First-principles data

Crystal; Case; Functional; Remark; Result
pristine Mo(110); "band of the C-H stretch of CH3 bonded to three Mo (the higher in wavenumber of 2 such; one mode per cell) at the reacting site after the step Pt(MeCp)Me3 → Pt(MeCp)Me2* + Me*, 1.1 nm² surface cell"; DFT (PBEsol); "not checked against measurements; other bonds also changed, which the equation doesn't show; the product may have lower forms"; absolute IR intensity A per cell (E-field perpendicular to the surface) 0.1 km/mol
amorphous Si₃N₄ surface carrying 4.3 × 10¹⁴ NH₂/cm² and 4.3 × 10¹⁴ NH/cm²; "band of the antisymmetric Si-N stretch of N bonded to Hf and three Si (the higher in wavenumber of 2 such; 2 modes per cell) at the reacting site after the step N-H* + HfCl4 → N-HfCl3* + HCl, 1.2 nm² surface cell"; DFT (PBEsol); "not checked against measurements; one small patch, and a learned potential made the glass; the product may have lower forms"; absolute IR intensity A per cell (E-field perpendicular to the surface) 16 km/mol
amorphous SiO2 with 4.1 OH per nm²; "band of the C-H stretch of CH2 bonded to C and N (the 3rd highest in wavenumber of 3 such; one mode per cell) at the reacting site after the step O-H* + SiMe3(NC4H8) → O-SiMe2(NC4H8)* + CH4, 1.5 nm² cell"; rev-vdW-DF2; "not checked against measurements; one small patch, and a learned potential made the glass; the product may have lower forms"; absolute IR intensity A per cell (E-field perpendicular to the surface) 19 km/mol
pristine Ru(0001); "band of the skeletal bend at CH bonded to two C and Co (mixed with the antisymmetric Co-C stretch of CH bonded to two C and Co; 2 modes per cell) at the reacting site after the step CoCp(CO)2 → Co(C5H5)(CO)* + CO*, 1.0 nm² surface cell"; r²SCAN+rVV10; "not checked against measurements; the product may have lower forms"; absolute IR intensity A per cell (E-field perpendicular to the surface) 0.6 km/mol
(0001)-oriented α-Al₂O₃ with a bare surface; "band of the antisymmetric Al-O stretch of O bonded to three Al and Mo (the higher in wavenumber of 2 such; one mode per cell) at the reacting site after the step MoF6 → MoF5* + F*, 1.4 nm² surface cell"; DFT (PBEsol); "not checked against measurements; the product may have lower forms"; absolute IR intensity A per cell (E-field perpendicular to the surface) 3.1 km/mol
amorphous InGaZnO4 with 6.9 OH per nm²; band of the O-H stretch of OH bonded to two Zn (one mode per cell) at the reacting site after the step O-H* + O-SiH2(NHtBu)* → (O)2SiH2* + tBuNH2 (earlier: SiH2(NHtBu)2 binds at O-H and loses NHtBu as tBuNH2), 1.2 nm² cell; DFT (PBEsol); "not checked against measurements; one small patch, and a learned potential made the glass; the product may have lower forms; rough, from few k-points"; per-cell infrared absorption intensity summed over x and y in the surface plane 100 km/mol
ZnS(110) (B3 structure) with a partially dissociated H₂S layer (1:1 with surface Zn, one-third present as SH + H); "band of the wag of SH2 bonded to Zn (mixed with the rock of SH2 bonded to Zn; the higher in wavenumber of 2 such; one mode per cell) at the reacting site after the step S-H* + SiMe3(NMe2) → S-SiMe3* + HNMe2, 1.2 nm² surface cell"; r²SCAN+rVV10; "not checked against measurements; the product may have lower forms"; absolute IR intensity A per cell (E-field perpendicular to the surface) 0.3 km/mol
bare Rh(111); band of the antisymmetric Rh-O stretch of O bonded to three Rh (4 modes per cell) at the reacting site after the step O2 → O* + O* (O2 dissociates at its O-O bond), 1.0 nm² cell; rev-vdW-DF2; "not checked against measurements; the product may have lower forms"; absolute IR intensity A per cell (E-field perpendicular to the surface) 0.0 km/mol
Si(110) covered with hydrogen except at the reacting site; band of the umbrella of SiH3 bonded to Si (one mode per cell) at the reacting site after the step SiH3CH3(g) → SiH3* + CH3* (at two bonded surface atoms (bare Si and bare Si)), 1.3 nm² surface cell; rev-vdW-DF2; "not checked against measurements; the product may have lower forms"; absolute IR intensity A per cell (E-field perpendicular to the surface) 90 km/mol
hydroxylated monoclinic HfO2(001), with 7.6 bridging OH per nm²; band of the Mo-O stretch of O bonded to Hf and Mo (one mode per cell) at the reacting site after the step O-H* + O-MoO2Cl* → (O)2MoO2* + HCl (earlier: MoO2Cl2 binds at O-H and loses Cl as HCl), 1.1 nm² cell; rev-vdW-DF2; "not checked against measurements; the product may have lower forms"; absolute IR intensity A per cell (E-field perpendicular to the surface) 23 km/mol
pristine Ir(111); band of the Ir-F stretch of F bonded to Ir and Mo (2 modes per cell) at the reacting site after the step MoF6 → MoF5* + F*, 1.0 nm² surface cell; DFT (PBEsol); "not checked against measurements; the product may have lower forms"; absolute IR intensity A per cell (E-field perpendicular to the surface) 7.0 km/mol